Computed values

PET-OMAD-S (machine-learned potential) run on GeSSe (Cc) finished: volume = 25.1 Å³ per atom
MACE-MPA-0 (machine-learned potential) run on Ca3GaN3 (P4/mmm) finished: elastic constant C44 = 31.73 GPa